Simulation summary

According to HSE06, Hg-site Zn (Zn$_{Hg}$) (site 1 of 3) in Hg$_5$O$_4$Br$_2$ [Ibam, No. 72] (1 in every 20 substituted) has a substitution energy of -2.23 eV.
At the mBEEF level, Cr$_3$N [P6$_3$22, No. 182] (remark: doubtful: it includes the strain energy of another functional's geometry) shows a formation energy of 0.07 eV per atom.
According to r2SCAN+SOC, the (100) SrCuGaSi$_2$ surface [I-4m2, No. 119] (8.5 Å thin film) (remark: doubtful: it includes the strain energy of another functional's geometry) has a surface energy of 0.83 J/m².
At the PBEsol level, SrCo4Ge6 [I-42m] shows a formation energy of -0.38 eV per atom.
According to LDA, a (111)-oriented film of Pt (~9 Å thick, outermost Pt replaced by Co) has a density of states within about 0.2 eV of the Fermi level of 1.423 states/eV per atom, a spin polarisation near the Fermi level of -71.66 % and a largest spin moment on one atom of 1.959 μB.
According to r²SCAN, Gd2O3 [Ia-3] has a largest spin moment on one atom of 6.862 μB.
At the TASK level, ordered Li$_2$MgSi$_{0.5}$Ge$_{0.5}$ [Cmm2, No. 35] shows a computed widest gap near the Fermi level of 0.714 eV and a computed gap between filled and empty levels of 0.714 eV.
According to SevenNet-l3i5 (machine-learned potential), ordered W$_{0.5}$Mo$_{0.5}$STe [P-3m1, No. 164] (remark: doubtful: it includes the strain energy of another functional's geometry) has a formation energy of -0.48 eV per atom.
At the PBEsol level, the (100) TiNiCu$_2$ surface [P4/nmm, No. 129] (9.2 Å thin film) shows a density of states within about 0.2 eV of the Fermi level of 0.740 states/eV per atom.
At the SevenNet-0 (machine-learned potential) level, Sc$_4$Pt$_2$Ag [R-3m, No. 166] shows a shear modulus (Hill average) of 17.51 GPa, a Young's modulus (Hill average) of 49.40 GPa, an elastic constant C11 of 120.8 GPa, an elastic constant C12 of 99.61 GPa, an elastic constant C13 of 73.49 GPa and an elastic constant C33 of 107.0 GPa.
At the HSE06 level, a Bi substitutional on Al in B2 ruthenium monoaluminide [Pm-3m] (1/16 substitution) shows a substitution energy of 2.29 eV.
According to vdW-DF3-opt1, a (111)-oriented film of Rb$_2$ZrBr$_6$ (~12 Å thick, indexed on the ordered crystal's axes, outermost Rb replaced by Cs) has an electron affinity of 3.57 eV.
According to r²SCAN, Ta$_3$Mo$_5$ [I4/mmm, No. 139] has a computed band gap of 0.00 eV.
At the PBEsol level, the (101) Ti$_5$Ga$_3$ surface [I4/mcm, No. 140] (6.6 Å thin film) shows a density of states within about 0.2 eV of the Fermi level of 1.118 states/eV per atom, a spin polarisation near the Fermi level of -6.85 % and a largest spin moment on one atom of 0.802 μB.
According to PBEsol, Zr$_3$FeCu [C2/m, No. 12] has a volume of 17.8 Å³ per atom.
According to LDA, the (110) surface of MgCo3Al2 [P4/mmm] (8.1 Å film) (remark: doubtful: it includes the strain energy of another functional's geometry) has a surface energy of 2.52 J/m².